| Crystal | Space group | Theory | Result |
|---|---|---|---|
| Ca4Ni | Pm-3m | r²SCAN | perceptual lightness L* 85; CIE 1976 a* coordinate -4; b* coordinate in CIELAB colour space 2; chroma in the CIE L*a*b* colour space 5 |
| LiRbSe3Th | Cmcm | HSE06 | theoretical band gap 3.18 eV |
| CNi3Sc | Pm-3m | r²SCAN | average Bader charge of Sc 1.62 e; average Bader charge of Ni -0.16 e; average Bader charge of C -1.14 e |
| Ti8IrPd3 | P4/mmm | r²SCAN | reflectivity (450 nm) 56 %; reflectivity (550 nm) 61 %; reflectivity (633 nm) 60 %; reflectivity (650 nm) 60 % |